Computed values

BaCa6V4O17 (R-3m, no. 166)
functional: DFT (r2SCAN)
remark: has imaginary modes
largest imaginary phonon frequency: -69 cm-1
frequency of the highest phonon mode: 947 cm-1
highest Γ-point LO phonon wavenumber: 947 cm-1